Calculated properties

| Crystal | Case | Method | Remark | Activation barrier in the forward direction [eV] | Reverse reaction barrier [eV] | Reaction energy, ΔE [eV] |
|---|---|---|---|---|---|---|
| near-interfacial dangling bond on a C atom that replaces a top-layer Si and bonds to three other C atoms in SiO2-covered polar-face 4H-SiC (model 4) | 0.9 Å into the 4H-SiC from interface 1, the Si face, (0001), of 4H-SiC against SiO2, total charge 0, reaction: C-H + H′2 → C-H′ + HH′ | HISS | one path at one site in one model; the same calculation in HSE06 missed its lab check | 4.60 | 4.61 | 0.00 |